CaAu3Sn3 in P21/m, (010) surface, 4.7 Å film / r2SCAN meta-GGA / specific surface energy: 0.58 J/m^2
BaMg₄Ge₂Si in P4/mmm, neutral Ge monovacancy (V_Ge), 32-atom host supercell / HSE06 hybrid DFT / density of states within about 0.4 eV of the Fermi energy: 0.115 states/eV per atom